DFT results

## rhombohedral ordered Cd0.5Mg0.5S [R3m]
MACE-MPA-0 (machine-learned potential) results
lowest q = 0 optical phonon frequency ν_opt (minus sign if imaginary): 33.61 cm⁻¹